{"formula": "Cs2VH4F10", "sg": "P21/c", "xc": "r2SCAN+U", "mean Bader basin volume (Cs) [Å³]": 34.8, "mean Bader basin volume (V) [Å³]": 6.4, "mean Bader basin volume (H) [Å³]": 1.0, "mean Bader basin volume (F) [Å³]": 16.7}
{"formula": "Ta₁₃Sn₃", "sg": "#38", "xc": "r²SCAN", "mean Bader basin volume (Ta) [Å³]": 18.0, "mean Bader basin volume (Sn) [Å³]": 21.8}
{"formula": "BaThI6", "sg": "Cc", "xc": "r2SCAN+rVV10", "mean Bader basin volume (Ba) [Å³]": 30.1, "mean Bader basin volume (Th) [Å³]": 23.0, "mean Bader basin volume (I) [Å³]": 53.0}
{"formula": "NiAuZn₆", "sg": "#12", "xc": "r²SCAN", "mean Bader basin volume (Ni) [Å³]": 13.4, "mean Bader basin volume (Au) [Å³]": 20.5, "mean Bader basin volume (Zn) [Å³]": 13.1}
{"formula": "Mg2Mn12P7", "sg": "P-6", "xc": "r²SCAN", "mean Bader basin volume (Mg) [Å³]": 5.8, "mean Bader basin volume (Mn) [Å³]": 11.3, "mean Bader basin volume (P) [Å³]": 18.9}
{"formula": "Ho₅Si₃C", "sg": "#193", "xc": "r²SCAN", "mean Bader basin volume (Ho) [Å³]": 16.8, "mean Bader basin volume (Si) [Å³]": 31.2, "mean Bader basin volume (C) [Å³]": 16.6}
{"formula": "Mg₃Au₄Ga₇", "sg": "#12", "xc": "r²SCAN", "mean Bader basin volume (Mg) [Å³]": 6.8, "mean Bader basin volume (Au) [Å³]": 28.5, "mean Bader basin volume (Ga) [Å³]": 17.1}
{"formula": "ordered MgTe₀.₈S₀.₂", "sg": "#156", "xc": "r2SCAN+rVV10", "mean Bader basin volume (Mg) [Å³]": 7.4, "mean Bader basin volume (Te) [Å³]": 57.2, "mean Bader basin volume (S) [Å³]": 45.0}